Relaxed structures from a DFT study of these cases:
- O on C's site with added H near the interface of nitrided SiO2 on the polar faces of 4H-SiC
- O on C's site near the interface of nitrided SiO2 on the polar faces of 4H-SiC

They can include metastable forms and reference structures, such as a clean host or a free molecule. Learned potentials proposed many of the starting structures, and made any amorphous part.

A periodic cell (C82H3N13O63Si122), relaxed in r2SCAN:
283
Lattice="11.0972 0 0 -0.4268 11.089 0 -0.4669 -0.38 26.8402" pbc="T T T"
C 7.999 0.707 0.544
C 2.04 2.064 0.714
C 3.301 7.293 0.692
C 0.223 7.952 0.684
C 10.143 2.945 0.796
C 6.354 6.519 0.752
N 5.02 1.381 0.923
C 1.229 5.062 0.862
N 8.39 8.791 0.886
N 5.421 9.57 0.865
N 2.465 10.254 0.941
N 10.558 10.975 0.897
N 7.109 3.612 0.971
N 4.208 4.288 0.97
N 9.265 5.828 1.004
Si 9.743 1.14 1.307
Si 5.042 7.857 1.279
Si 2.009 8.555 1.331
Si 10.061 9.293 1.295
Si 7.119 10.012 1.254
Si 1.591 0.328 1.36
Si 6.695 1.907 1.352
Si 3.772 2.592 1.361
Si 0.777 3.337 1.425
Si 8.791 4.14 1.432
Si 5.857 4.781 1.434
Si 2.959 5.519 1.424
Si 8.064 7.08 1.401
Si 4.154 10.762 1.361
Si -0.144 6.254 1.464
C 1.594 0.381 3.249
C 9.7 1.137 3.213
C 6.726 1.86 3.243
C 5.01 7.776 3.196
C 2.008 8.5 3.228
C 10.142 9.242 3.21
C 7.146 10.033 3.184
C 4.158 10.737 3.248
C 3.729 2.594 3.257
C 0.761 3.338 3.292
C 8.847 4.092 3.299
C 5.872 4.832 3.3
C 2.898 5.567 3.291
C -0.103 6.291 3.315
C 7.997 7.06 3.277
Si 8.855 10.49 3.846
Si 6.293 0.143 3.877
Si 3.303 0.872 3.89
Si 0.316 1.608 3.885
Si 8.424 2.357 3.889
Si 5.442 3.093 3.897
Si 2.47 3.832 3.91
Si 10.563 4.566 3.923
Si 7.573 5.333 3.921
Si 4.599 6.066 3.902
Si 1.607 6.789 3.906
Si 9.707 7.542 3.905
Si 6.717 8.301 3.857
Si 3.727 9.009 3.861
Si 0.738 9.742 3.873
C 6.294 0.14 5.78
C 3.307 0.875 5.785
C 0.318 1.609 5.777
C 8.43 2.354 5.783
C 5.449 3.096 5.785
C 2.465 3.836 5.792
C 10.566 4.574 5.803
C 7.575 5.329 5.801
C 4.597 6.065 5.79
C 1.605 6.792 5.796
C 9.708 7.541 5.794
C 6.714 8.285 5.766
C 3.73 9.005 5.77
C 0.745 9.739 5.773
C 8.856 10.482 5.755
Si 1.599 0.373 6.4
Si 9.708 1.113 6.395
Si 6.725 1.863 6.412
Si 3.745 2.603 6.407
Si 0.753 3.338 6.405
Si 8.851 4.088 6.406
Si 5.87 4.827 6.418
Si 2.893 5.563 6.41
Si -0.109 6.309 6.414
Si 7.998 7.054 6.418
Si 5.015 7.786 6.41
Si 2.026 8.514 6.415
Si 10.137 9.261 6.415
Si 7.148 10 6.402
Si 4.159 10.731 6.408
C 1.604 0.367 8.284
C 9.708 1.109 8.274
C 6.723 1.867 8.301
C 3.75 2.606 8.285
C 0.754 3.341 8.283
C 8.846 4.096 8.278
C 5.868 4.825 8.307
C 2.896 5.56 8.29
C -0.111 6.315 8.298
C 8.004 7.052 8.313
C 5.016 7.779 8.303
C 2.028 8.509 8.316
C 10.143 9.264 8.314
C 7.148 9.996 8.295
C 4.157 10.728 8.308
Si -0.099 -0.099 8.947
Si 8.001 0.632 8.93
Si 5.014 1.371 8.932
Si 2.05 2.086 8.89
Si 10.113 2.845 8.867
Si 7.152 3.596 8.935
Si 4.165 4.327 8.943
Si 1.182 5.091 8.895
Si 9.287 5.811 8.937
Si 6.298 6.549 8.94
Si 3.315 7.274 8.937
Si 5.444 9.498 8.939
Si 2.448 10.231 8.949
Si 0.317 8.03 8.961
Si 8.435 8.781 8.95
C 2.059 2.073 10.748
C 10.101 2.849 10.712
C -0.093 -0.081 10.849
C 7.994 0.638 10.818
C 5.004 1.369 10.826
C 7.157 3.603 10.832
C 1.183 5.101 10.761
C 9.294 5.814 10.841
C 6.307 6.548 10.839
C 3.314 7.258 10.848
C 8.445 8.794 10.845
C 5.436 9.486 10.839
C 4.17 4.329 10.852
C 0.319 8.03 10.9
C 2.442 10.209 10.875
Si 0.741 3.325 11.186
Si 9.706 1.163 11.438
Si 6.712 1.876 11.44
Si 8.887 4.073 11.447
Si 8.021 7.067 11.45
Si 2.035 8.474 11.429
Si 4.16 10.73 11.443
Si 1.61 0.398 11.518
Si 3.715 2.601 11.46
Si 5.887 4.827 11.479
Si 2.864 5.528 11.481
Si -0.098 6.28 11.493
Si 5.022 7.752 11.475
Si 10.147 9.312 11.531
Si 7.141 10.012 11.465
C 0.719 3.312 12.911
O 2.199 8.303 13.22
C 9.681 1.215 13.301
C 6.669 1.893 13.309
C 8.027 7.084 13.317
C 7.103 10.032 13.349
C 4.117 10.699 13.33
C 1.645 0.476 13.421
C 3.707 2.622 13.366
C 8.909 4.078 13.372
C 5.921 4.844 13.396
C 2.849 5.492 13.428
C -0.099 6.3 13.439
C 4.989 7.721 13.403
C 10.113 9.364 13.417
Si 6.242 0.164 13.947
Si 8.394 2.375 13.922
Si 2.207 3.7 13.902
Si -0.36 4.376 13.922
Si 7.676 5.357 13.93
Si 3.727 8.975 13.868
Si 3.326 0.899 13.979
Si 0.32 1.777 14.005
Si 5.423 3.139 13.99
Si 9.708 7.653 13.979
Si 6.723 8.291 13.974
Si 8.808 10.609 14.003
Si 4.575 5.963 14.059
Si 1.577 6.626 14.103
Si 0.186 10.453 14.551
C 0.758 3.327 15.235
O 3.353 8.938 15.427
H 6.7 8.265 15.455
O 3.59 0.976 15.616
O 8.348 2.203 15.565
O 7.933 5.467 15.552
O 8.402 10.716 15.621
N 6.234 0.432 15.689
O 4.555 5.709 15.704
N 9.513 7.785 15.699
N 5.343 3.123 15.755
N 1.607 6.829 15.839
N 0.703 9.477 15.944
Si 7.848 0.783 16.209
Si 4.999 1.484 16.286
H 0.759 3.327 16.326
Si 2.073 8.475 16.294
Si 8.976 6.327 16.436
Si 5.001 4.513 16.741
O 10.348 5.447 16.704
Si 10.439 8.774 16.773
Si 0.599 6.251 17.178
O 6.114 5.185 17.725
O 7.842 0.92 17.789
O 3.899 3.957 17.84
O 8.229 6.772 17.769
O 0.046 7.676 17.754
O 2.642 8.432 17.787
O 4.857 1.528 17.905
O 9.68 9.643 17.902
Si 6.875 6.356 18.535
O 1.172 5.645 18.592
O 5.968 7.691 18.7
O 0.277 0.625 18.809
Si 3.968 2.608 18.756
O 2.486 2.006 18.967
Si 9.982 10.481 19.247
Si 7.596 0.427 19.294
Si 2.483 8.857 19.332
O 2.074 10.421 19.348
O 6.03 10.354 19.352
Si 1.714 0.735 19.553
O 8.997 -0.152 19.813
Si 5.542 8.847 19.755
O 7.436 5.815 19.944
Si 0.693 6.376 20.012
O 3.95 8.782 19.99
O 10.152 6.209 20.108
O 1.444 7.837 20.06
O 7.368 1.771 20.157
O 4.608 2.817 20.218
O -0.404 9.811 20.58
Si 8.809 5.533 20.757
O 8.92 3.906 20.891
O 1.415 0.857 21.155
O 6.223 8.447 21.16
Si 7.896 2.732 21.36
O 1.205 5.665 21.382
Si 5.114 2.628 21.739
Si 0.202 10.682 21.834
O 6.525 3.411 21.919
O 5.435 1.087 22.154
O 8.583 6.175 22.213
O 7.605 10.422 22.159
O 8.625 1.845 22.508
Si 6.607 9.213 22.515
O 3.963 3.123 22.744
O 10.526 0.077 22.778
O 1.255 9.913 22.8
Si 8.965 0.339 23.002
Si 1.298 5.794 22.988
O 5.313 9.826 23.257
O 2.355 6.931 23.436
Si 5.28 0.254 23.535
Si 7.737 6.623 23.495
O 7.334 8.174 23.472
O 1.828 4.386 23.551
O 6.409 5.711 23.661
O -0.095 6.141 23.721
O 3.717 0.236 23.865
Si 3.181 3.671 24.035
Si 2.038 10.364 24.155
O 8.617 0.015 24.568
O 4.599 7.323 24.685
O 6.139 0.885 24.778
O 4.207 4.685 24.769
Si 5.305 5.866 24.822
O 8.645 6.537 24.809
Si 3.002 7.53 24.783
O 2.582 9.065 24.924
O 1.51 0.135 25.127
O 2.651 2.543 25.067
Si 10.137 6.057 25.089
O -0.047 2.161 25.206
O 8.278 2.375 25.348
Si 7.603 0.875 25.512
O 9.997 4.473 25.453
Si 1.43 1.657 25.68
Si 9.744 2.917 25.818
O 2.54 6.708 26.114
O -0.274 7.149 26.113
O 6.139 5.866 26.202
H 0.806 4.687 26.612

A periodic cell (C82H3N13O63Si122, charge +2), relaxed in r2SCAN:
283
Lattice="11.0972 0 0 -0.4268 11.089 0 -0.4669 -0.38 26.8402" pbc="T T T"
C 7.991 0.709 0.547
C 2.03 2.068 0.719
C 3.291 7.296 0.703
C 0.213 7.959 0.698
C 10.134 2.948 0.801
C 6.348 6.523 0.761
N 5.011 1.386 0.929
C 1.22 5.067 0.87
N 8.381 8.795 0.893
N 5.411 9.575 0.872
N 2.455 10.259 0.949
N 10.549 10.98 0.904
N 7.101 3.617 0.978
N 4.199 4.293 0.98
N 9.257 5.834 1.015
Si 9.734 1.144 1.306
Si 6.687 1.911 1.348
Si 5.034 7.861 1.278
Si 1.999 8.56 1.334
Si 10.051 9.299 1.296
Si 7.11 10.017 1.25
Si 1.582 0.333 1.359
Si 3.762 2.597 1.359
Si 0.768 3.341 1.425
Si 8.783 4.144 1.429
Si 5.848 4.785 1.436
Si 2.95 5.523 1.427
Si 8.056 7.086 1.404
Si 4.145 10.767 1.358
Si -0.152 6.259 1.469
C 9.689 1.142 3.218
C 6.716 1.865 3.246
C 5 7.781 3.202
C 1.999 8.506 3.237
C 10.131 9.248 3.217
C 7.136 10.037 3.189
C 1.583 0.387 3.255
C 3.719 2.6 3.263
C 0.751 3.343 3.298
C 8.838 4.097 3.304
C 5.862 4.836 3.308
C 2.888 5.572 3.301
C -0.113 6.296 3.325
C 7.987 7.066 3.285
C 4.149 10.742 3.253
Si 8.844 10.495 3.841
Si 6.284 0.149 3.871
Si 3.293 0.878 3.885
Si 0.305 1.614 3.879
Si 8.413 2.362 3.884
Si 5.433 3.097 3.893
Si 2.459 3.837 3.909
Si 10.553 4.569 3.92
Si 7.563 5.337 3.917
Si 4.59 6.071 3.9
Si 1.598 6.795 3.904
Si 9.697 7.547 3.902
Si 6.705 8.306 3.855
Si 3.717 9.014 3.857
Si 0.728 9.748 3.869
C 6.285 0.146 5.782
C 3.297 0.883 5.788
C 0.306 1.617 5.78
C 8.42 2.36 5.787
C 5.439 3.101 5.791
C 2.454 3.843 5.803
C 10.556 4.578 5.809
C 7.564 5.332 5.807
C 4.586 6.071 5.798
C 1.595 6.799 5.805
C 9.696 7.545 5.799
C 6.702 8.29 5.775
C 3.719 9.012 5.776
C 0.734 9.745 5.777
C 8.844 10.488 5.759
Si 1.588 0.382 6.383
Si 9.696 1.119 6.383
Si 6.715 1.868 6.404
Si 3.735 2.609 6.4
Si 0.742 3.344 6.4
Si 8.84 4.093 6.399
Si 5.859 4.831 6.41
Si 2.883 5.572 6.407
Si -0.121 6.313 6.403
Si 7.986 7.057 6.408
Si 5.001 7.792 6.406
Si 2.015 8.523 6.406
Si 10.125 9.266 6.4
Si 7.137 10.007 6.394
Si 4.151 10.74 6.395
C 1.59 0.379 8.277
C 9.697 1.113 8.276
C 6.716 1.871 8.307
C 3.74 2.614 8.293
C 0.742 3.346 8.297
C 8.835 4.098 8.285
C 5.854 4.829 8.313
C 2.883 5.574 8.305
C -0.123 6.319 8.299
C 7.99 7.052 8.315
C 4.999 7.785 8.316
C 2.014 8.525 8.326
C 10.129 9.267 8.314
C 7.137 10.002 8.301
C 4.152 10.74 8.305
Si -0.11 -0.095 8.92
Si 7.994 0.637 8.923
Si 5.008 1.379 8.924
Si 2.042 2.091 8.875
Si 10.099 2.846 8.86
Si 7.138 3.601 8.926
Si 4.152 4.337 8.939
Si 1.17 5.1 8.884
Si 9.275 5.813 8.926
Si 6.282 6.551 8.931
Si 3.295 7.291 8.939
Si 0.302 8.032 8.937
Si 8.418 8.779 8.929
Si 5.432 9.506 8.929
Si 2.443 10.259 8.918
C 10.09 2.841 10.721
C -0.101 -0.091 10.841
C 7.995 0.639 10.833
C 5.003 1.379 10.834
C 2.053 2.078 10.751
C 7.143 3.606 10.835
C 1.17 5.107 10.764
C 9.287 5.811 10.848
C 6.285 6.548 10.837
C 8.424 8.782 10.836
C 5.425 9.493 10.842
C 2.441 10.26 10.848
C 4.147 4.343 10.867
C 3.277 7.291 10.893
C 0.302 8.03 10.898
Si 0.733 3.332 11.148
Si 9.711 1.148 11.428
Si 6.711 1.881 11.438
Si 8.868 4.069 11.43
Si 7.997 7.052 11.434
Si 2.005 8.55 11.385
Si 7.131 10.006 11.447
Si 4.163 10.744 11.439
Si 1.593 0.41 11.476
Si 3.714 2.607 11.452
Si 5.87 4.829 11.476
Si 2.839 5.546 11.482
Si -0.103 6.274 11.483
Si 5.008 7.758 11.466
Si 10.118 9.291 11.464
C 0.735 3.304 12.881
O 2.04 8.744 13.221
C 9.729 1.16 13.339
C 6.686 1.883 13.313
C 7.998 7.055 13.308
C 7.121 10.004 13.343
C 3.702 2.599 13.374
C 8.89 4.043 13.366
C 5.902 4.833 13.398
C 2.839 5.489 13.445
C 4.949 7.715 13.385
C 10.142 9.291 13.384
C 4.146 10.713 13.351
C 1.608 0.407 13.505
C -0.129 6.242 13.465
Si 0.347 1.814 13.902
Si 8.402 2.345 13.939
Si 2.219 3.66 13.896
Si -0.408 4.314 13.907
Si 7.651 5.329 13.937
Si 3.736 9.005 13.877
Si 6.276 0.165 13.96
Si 3.352 0.885 14.025
Si 5.435 3.128 14.009
Si 9.665 7.574 13.985
Si 6.699 8.268 13.973
Si 8.809 10.55 13.957
Si 4.571 5.957 14.082
Si 0.691 9.789 14.072
Si 1.465 6.258 14.319
C 0.737 3.285 15.213
O 3.372 8.762 15.418
H 6.674 8.25 15.453
O 3.655 0.95 15.642
O 8.4 2.179 15.574
O 7.914 5.447 15.552
O 8.564 10.727 15.588
N 6.309 0.404 15.698
O 4.55 5.685 15.713
N 9.488 7.751 15.687
N 0.763 9.283 15.734
N 5.379 3.107 15.762
N 1.61 6.618 15.97
Si 7.934 0.745 16.219
Si 5.071 1.466 16.318
H 0.726 3.264 16.303
Si 2.108 8.298 16.311
Si 8.922 6.315 16.471
Si -0.625 8.742 16.699
Si 5.011 4.495 16.764
O 10.275 5.413 16.773
Si 0.529 6.172 17.299
O 6.115 5.179 17.736
O 0.051 7.669 17.72
O 7.919 0.862 17.788
O 3.901 3.923 17.832
O 8.162 6.825 17.764
O 2.638 8.361 17.799
O 9.861 9.735 17.793
O 4.913 1.522 17.923
Si 6.832 6.371 18.569
O 1.109 5.594 18.69
O 5.887 7.677 18.714
Si 3.983 2.583 18.77
O 0.214 0.71 18.892
O 2.502 1.968 18.932
O 1.982 10.391 19.225
Si 10.007 10.471 19.239
Si 7.604 0.356 19.292
Si 2.44 8.845 19.337
O 5.973 10.354 19.305
Si 1.7 0.732 19.556
O 8.526 10.714 19.748
Si 5.492 8.859 19.762
O 7.421 5.838 19.96
O 3.898 8.824 20.006
O 10.118 6.236 20.14
Si 0.657 6.366 20.101
O 1.412 7.822 20.067
O 7.442 1.706 20.15
O 4.601 2.8 20.229
O -0.373 9.806 20.565
O 8.913 3.894 20.845
Si 8.786 5.52 20.78
O 6.202 8.478 21.148
O 1.493 0.81 21.169
Si 7.916 2.708 21.348
O 1.182 5.656 21.443
Si 5.115 2.622 21.756
Si 0.224 10.662 21.843
O 6.538 3.391 21.881
O 5.431 1.081 22.163
O 7.599 10.441 22.157
O 8.574 6.115 22.251
O 8.647 1.854 22.513
Si 6.608 9.223 22.512
O 10.531 0.079 22.748
O 3.975 3.14 22.758
O 1.249 9.881 22.823
Si 8.974 0.342 23.006
Si 1.293 5.79 23.051
O 5.316 9.819 23.268
O 7.349 8.169 23.438
Si 5.274 0.245 23.545
Si 7.726 6.614 23.513
O 2.357 6.929 23.462
O 1.825 4.379 23.596
O 6.392 5.712 23.673
O -0.104 6.15 23.757
O 3.709 0.226 23.865
Si 3.188 3.667 24.06
Si 2.033 10.354 24.173
O 8.627 0.018 24.57
O 4.598 7.325 24.722
O 6.137 0.879 24.784
O 4.204 4.683 24.801
Si 5.299 5.865 24.843
O 8.625 6.551 24.834
Si 3.002 7.533 24.808
O 2.582 9.066 24.955
O 1.499 0.132 25.133
O 2.663 2.525 25.08
Si 10.115 6.064 25.114
O -0.048 2.171 25.209
O 8.272 2.374 25.352
Si 7.602 0.873 25.51
O 9.978 4.48 25.471
Si 1.425 1.656 25.681
Si 9.737 2.919 25.819
O 2.525 6.705 26.13
O -0.287 7.156 26.133
O 6.144 5.861 26.216
H 0.797 4.695 26.62

A periodic cell (C82H3N13O63Si122, charge +1, net moment 1 μB), relaxed in r2SCAN:
283
Lattice="11.0972 0 0 -0.4268 11.089 0 -0.4669 -0.38 26.8402" pbc="T T T"
C 7.992 0.705 0.547
C 2.032 2.062 0.717
C 3.294 7.292 0.693
C 0.216 7.951 0.686
C 10.136 2.943 0.798
C 6.348 6.517 0.755
N 5.013 1.38 0.927
C 1.223 5.06 0.866
N 8.382 8.789 0.889
N 5.414 9.569 0.869
N 2.458 10.252 0.944
N 10.551 10.974 0.9
N 7.103 3.61 0.975
N 4.201 4.286 0.974
N 9.258 5.826 1.009
Si 9.736 1.138 1.307
Si 5.035 7.855 1.277
Si 2.002 8.553 1.33
Si 10.054 9.291 1.294
Si 7.112 10.011 1.252
Si 1.584 0.327 1.36
Si 6.688 1.905 1.352
Si 3.764 2.591 1.36
Si 0.77 3.334 1.425
Si 8.784 4.138 1.431
Si 5.85 4.779 1.434
Si 2.952 5.517 1.423
Si 8.057 7.078 1.401
Si 4.147 10.761 1.36
Si -0.15 6.252 1.464
C 9.692 1.136 3.216
C 6.718 1.858 3.246
C 5.003 7.775 3.198
C 2.001 8.499 3.232
C 10.134 9.241 3.212
C 7.138 10.031 3.188
C 1.586 0.38 3.253
C 3.721 2.593 3.261
C 0.753 3.336 3.296
C 8.84 4.09 3.302
C 5.865 4.83 3.303
C 2.891 5.566 3.295
C -0.111 6.289 3.319
C 7.989 7.059 3.28
C 4.151 10.735 3.251
Si 8.847 10.489 3.844
Si 6.285 0.142 3.876
Si 3.295 0.871 3.889
Si 0.309 1.606 3.884
Si 8.416 2.355 3.888
Si 5.435 3.091 3.896
Si 2.462 3.83 3.909
Si 10.556 4.564 3.921
Si 7.566 5.331 3.919
Si 4.592 6.064 3.9
Si 1.6 6.788 3.904
Si 9.699 7.541 3.903
Si 6.709 8.3 3.855
Si 3.719 9.008 3.859
Si 0.73 9.74 3.871
C 6.285 0.139 5.784
C 3.299 0.874 5.789
C 0.31 1.608 5.782
C 8.422 2.353 5.786
C 5.441 3.095 5.79
C 2.457 3.835 5.797
C 10.559 4.572 5.806
C 7.567 5.327 5.804
C 4.59 6.064 5.792
C 1.597 6.792 5.8
C 9.699 7.539 5.796
C 6.706 8.284 5.769
C 3.721 9.005 5.774
C 0.737 9.738 5.777
C 8.847 10.481 5.758
Si 1.591 0.371 6.396
Si 9.699 1.112 6.391
Si 6.716 1.862 6.41
Si 3.736 2.601 6.405
Si 0.746 3.337 6.403
Si 8.843 4.087 6.403
Si 5.862 4.825 6.414
Si 2.886 5.562 6.405
Si -0.118 6.307 6.408
Si 7.989 7.052 6.413
Si 5.007 7.784 6.407
Si 2.018 8.514 6.412
Si 10.128 9.259 6.409
Si 7.139 10 6.4
Si 4.15 10.73 6.406
C 1.595 0.365 8.288
C 9.7 1.107 8.278
C 6.715 1.865 8.307
C 3.741 2.604 8.291
C 0.746 3.339 8.291
C 8.838 4.093 8.282
C 5.859 4.823 8.31
C 2.889 5.561 8.292
C -0.12 6.315 8.297
C 7.994 7.05 8.314
C 5.008 7.778 8.306
C 2.02 8.51 8.323
C 10.133 9.262 8.317
C 7.139 9.996 8.301
C 4.148 10.727 8.315
Si -0.109 -0.1 8.938
Si 7.994 0.632 8.929
Si 5.007 1.37 8.931
Si 2.043 2.083 8.888
Si 10.103 2.843 8.865
Si 7.142 3.595 8.932
Si 4.157 4.327 8.939
Si 1.175 5.095 8.886
Si 9.278 5.809 8.93
Si 6.288 6.547 8.937
Si 3.307 7.274 8.934
Si 8.424 8.777 8.942
Si 5.434 9.497 8.936
Si 2.439 10.233 8.947
Si 0.307 8.028 8.951
C 10.093 2.845 10.718
C 7.99 0.638 10.831
C 4.998 1.369 10.832
C 2.05 2.069 10.756
C 7.148 3.602 10.835
C 1.177 5.109 10.754
C 9.285 5.811 10.841
C 6.294 6.546 10.841
C 8.432 8.788 10.845
C 5.425 9.486 10.843
C -0.103 -0.086 10.852
C 4.159 4.328 10.856
C 3.304 7.261 10.853
C 0.308 8.029 10.901
C 2.43 10.215 10.892
Si 0.736 3.336 11.159
Si 9.704 1.158 11.437
Si 6.705 1.878 11.442
Si 8.875 4.072 11.441
Si 8.007 7.059 11.444
Si 2.025 8.474 11.423
Si 4.154 10.733 11.446
Si 1.592 0.398 11.508
Si 3.711 2.601 11.46
Si 5.877 4.824 11.478
Si 2.857 5.53 11.476
Si -0.109 6.279 11.483
Si 5.013 7.751 11.475
Si 10.13 9.302 11.501
Si 7.128 10.008 11.457
C 0.727 3.352 12.887
O 2.179 8.311 13.232
C 9.702 1.2 13.331
C 6.67 1.889 13.315
C 8.011 7.074 13.314
C 7.087 10.023 13.346
C 4.106 10.702 13.337
C 3.695 2.617 13.373
C 8.905 4.072 13.37
C 5.911 4.838 13.398
C 2.843 5.5 13.43
C -0.106 6.302 13.439
C 4.978 7.718 13.409
C 10.086 9.342 13.404
C 1.607 0.48 13.474
Si 0.329 1.864 13.928
Si 8.392 2.375 13.937
Si 2.214 3.721 13.899
Si -0.372 4.398 13.916
Si 7.663 5.346 13.932
Si 3.723 8.975 13.876
Si 6.236 0.166 13.957
Si 3.33 0.901 14.009
Si 5.421 3.136 14.001
Si 9.683 7.622 13.981
Si 6.71 8.279 13.98
Si 8.767 10.591 13.975
Si 4.57 5.96 14.068
Si 1.573 6.634 14.106
Si 0.25 10.278 14.428
C 0.74 3.322 15.215
O 3.332 8.954 15.43
H 6.696 8.264 15.461
O 3.608 0.971 15.634
O 8.361 2.199 15.576
O 7.93 5.454 15.551
O 8.466 10.73 15.607
N 6.256 0.422 15.697
O 4.544 5.696 15.708
N 9.49 7.778 15.694
N 5.353 3.116 15.761
N 1.601 6.836 15.84
N 0.672 9.471 15.909
Si 7.873 0.773 16.219
Si 5.022 1.48 16.307
H 0.728 3.295 16.304
Si 2.063 8.476 16.304
Si 8.966 6.314 16.442
O 10.351 5.447 16.69
Si 5.003 4.508 16.753
Si 10.406 8.769 16.77
Si 0.593 6.253 17.187
O 6.118 5.186 17.724
O 0.04 7.686 17.739
O 7.87 0.894 17.793
O 3.901 3.946 17.842
O 8.23 6.765 17.773
O 2.616 8.462 17.793
O 4.875 1.528 17.919
O 9.674 9.653 17.895
Si 6.875 6.354 18.548
O 1.165 5.651 18.593
O 5.972 7.69 18.697
O 0.286 0.614 18.799
Si 3.974 2.604 18.771
O 2.49 1.999 18.964
Si 7.601 0.417 19.308
O 6.031 10.35 19.35
Si 9.986 10.479 19.254
Si 2.479 8.862 19.352
O 2.084 10.426 19.375
Si 1.713 0.736 19.566
O 9.002 -0.163 19.823
Si 5.545 8.842 19.76
O 7.436 5.811 19.95
Si 0.69 6.371 20.027
O 3.952 8.768 19.985
O 10.149 6.207 20.107
O 1.437 7.833 20.059
O 7.374 1.77 20.152
O 4.608 2.818 20.228
O -0.395 9.805 20.577
Si 8.809 5.527 20.767
O 8.923 3.901 20.888
O 1.395 0.867 21.16
O 6.224 8.443 21.161
Si 7.9 2.728 21.364
O 1.205 5.66 21.389
Si 5.117 2.627 21.752
Si 0.199 10.679 21.841
O 6.53 3.408 21.92
O 5.436 1.084 22.157
O 8.582 6.169 22.221
O 7.592 10.425 22.16
O 8.63 1.84 22.507
Si 6.601 9.209 22.52
O 10.518 0.059 22.781
O 3.966 3.122 22.754
O 1.26 9.914 22.797
Si 8.959 0.332 23.006
Si 1.298 5.789 22.999
O 5.303 9.819 23.256
O 2.355 6.928 23.44
Si 5.275 0.249 23.537
Si 7.733 6.621 23.501
O 7.334 8.173 23.473
O 1.827 4.38 23.556
O 6.404 5.71 23.664
O -0.097 6.138 23.725
O 3.713 0.237 23.866
Si 3.18 3.668 24.045
Si 2.036 10.363 24.158
O 8.612 0.011 24.572
O 4.597 7.322 24.697
O 6.134 0.879 24.781
O 4.203 4.684 24.779
Si 5.303 5.864 24.827
O 8.641 6.537 24.815
Si 2.999 7.529 24.787
O 2.579 9.064 24.927
O 1.505 0.131 25.129
O 2.649 2.539 25.075
Si 10.133 6.054 25.092
O -0.053 2.158 25.208
O 8.272 2.371 25.35
Si 7.598 0.872 25.513
O 9.991 4.472 25.458
Si 1.424 1.654 25.68
Si 9.738 2.914 25.818
O 2.531 6.706 26.117
O -0.279 7.147 26.118
O 6.138 5.862 26.206
H 0.799 4.685 26.615
